- Au1 Cu1 In2 Sn4 (space group P3m1), neutral In-on-Cu antisite defect, 32-atom cell, from the pure elements: DFT (PBEsol) (remark: doubtful: the cell, or its vacuum, may be too small for this result) formation energy 0.31 eV